Calculated properties

We ran DD-RSH-CAM on PbCrO4 in P21/c and found that its computed fundamental gap at the DD-RSH-CAM level is 3.59 eV. Experiment gives it a band gap of 2.3 eV.